Computed values

(10-10) BaMg6Zn4 surface [P-6m2, hexagonal]
functional: RPBE
remark: on the Ba side of (10−10), C next to Ba, H to Ba and Zn
barrier to splitting gaseous CH4 in RPBE: 1.43 eV
transition-state energy for splitting CH4 in RPBE: 1.43 eV

(0001) Sc2Ag2Zn15 surface [R-3m, rhombohedral]
functional: RPBE
remark: on the ScZn3 side of (0001), C next to Sc, H to Sc and Zn
barrier to splitting gaseous CH4 in RPBE: 1.391 eV
transition-state energy for splitting CH4 in RPBE: 1.39 eV

HoRuGe [Pnma], (101) surface
functional: RPBE
remark: on (101), C next to Ho and Ru, H to Ru
barrier to splitting gaseous CH4 in RPBE: 0.788 eV
transition-state energy for splitting CH4 in RPBE: 0.79 eV

(1 1 0) chalcopyrite MgSiAs2 surface
functional: RPBE
remark: on (110), C next to Si, H to As and Si
barrier to splitting gaseous CH4 in RPBE: 1.738 eV
transition-state energy for splitting CH4 in RPBE: 1.74 eV

Pd5TlP [P4/mmm], (001) surface
functional: RPBE
remark: on the Pd side of (001), next to Pd
barrier to splitting gaseous CH4 in RPBE: 1.33 eV
transition-state energy for splitting CH4 in RPBE: 1.33 eV
energy of CH4's fragments side by side in RPBE: 1.04 eV

zinc-blende GaAs [F-43m], (110) surface
functional: RPBE
remark: on (110), C next to Ga, H to As
barrier to splitting gaseous CH4 in RPBE: 2.131 eV
transition-state energy for splitting CH4 in RPBE: 2.13 eV
energy of CH4's fragments side by side in RPBE: 0.67 eV